r²SCAN run on a-InGaZnO4 (low density, 4.75 g/cc), In atom (neighbours O at 2.00, 2.07, 2.08, 2.21 and 2.22 Å; nearest metal Ga at 2.96 Å; 4.88 Å from the defect) at an O vacancy (charge +1; the missing O was bonded to 2 In and 1 Ga; nearest metals Ga at 1.9 Å, In at 2.0 Å, In at 2.5 Å, Ga at 3.3 Å and In at 3.7 Å) (remark: a learned potential made the glass; this form is never the stable one in HSE06) finished: local s spin magnetization inside the PAW sphere = 0.002 electrons, p contribution to the atom's net spin in its projector augmented-wave (PAW) sphere = 0.002 electrons, d-orbital spin population in the atom's PAW sphere = 0.001 electrons